Computed values

Crystal & Symmetry & Theory & Atomic volume [Å³ per atom] \\
\hline
TiV3O8 & C222 & CHGNet 0.3.0 (machine-learned potential) & 12 \\